DFT results

We ran r2SCAN+rVV10 on the reaction Hf(MeCp)2Me(OMe) → Hf(MeCp)2(OMe)* + Me* (Hf(MeCp)2Me(OMe) = methoxo(methyl)bis(methylcyclopentadienyl)hafnium) on amorphous HfO2 surface with an OH density of 6.7 nm⁻² (1.19 nm² cell) (remark: one patch of a glass that a learned potential made; other bonds change too) and found that its dTS(Hf–O) of the bond formed in the reaction is 2.25 angstrom, its dTS(C–Hf) of the bond formed in the reaction is 2.55 angstrom, its Hf–C separation at the saddle point for the bond that breaks is 2.71 angstrom and its lower bound for the imaginary normal-mode frequency of the first-order saddle point is 271 cm⁻¹.